Calculated properties

According to DFT-LDA, FeSb2 in Pnnm (Pnnm starting model) (remark: doubtful) has a N(E) within ~0.2 eV of EF of 0.595 states/eV per atom.